DFT results

Cu3SbTe4 [I-42m]
functional: HSE06 with spin-orbit coupling
E<sub>g</sub>(HSE06) − E<sub>g</sub>(HSE06+SOC): 0.00 eV

LuCuSb<sub>2</sub> [P4/nmm]
functional: HSE06 with spin-orbit coupling
E<sub>g</sub>(HSE06) − E<sub>g</sub>(HSE06+SOC): 0.00 eV
E<sub>g</sub> (HSE06, no SOC): 0.00 eV

TiTe<sub>3</sub> [P2<sub>1</sub>/m]
functional: HSE06 with spin-orbit coupling
E<sub>g</sub>(HSE06) − E<sub>g</sub>(HSE06+SOC): 0.00 eV
E<sub>g</sub> (HSE06, no SOC): 0.00 eV

NaAgAs [Imm2]
functional: HSE06 with spin-orbit coupling
E<sub>g</sub>(HSE06) − E<sub>g</sub>(HSE06+SOC): 0.00 eV

BaSbAs<sub>2</sub> [C2/m]
functional: HSE06 with spin-orbit coupling
E<sub>g</sub>(HSE06) − E<sub>g</sub>(HSE06+SOC): 0.00 eV
E<sub>g</sub> (HSE06, no SOC): 0.00 eV

Pb<sub>6</sub>S<sub>5</sub> [C2/m]
functional: HSE06 with spin-orbit coupling
E<sub>g</sub>(HSE06) − E<sub>g</sub>(HSE06+SOC): 0.00 eV

LaTe<sub>3</sub> [Cmcm]
functional: HSE06 with spin-orbit coupling
E<sub>g</sub>(HSE06) − E<sub>g</sub>(HSE06+SOC): 0.00 eV
E<sub>g</sub> (HSE06, no SOC): 0.00 eV